CuMgCl₃ [P2₁/m, no. 11]
functional: r2SCAN+rVV10
DOS effective mass md* of the conduction band: 0.37 mₑ
NC (300 K): 5.7e+18 cm⁻³
gap to the next-higher conduction band: 1.15 eV
effective mass of holes: 3.4 mₑ
density-of-states mass md* for holes: 4.7 mₑ
Nv at room temperature: 2.6e+20 cm⁻³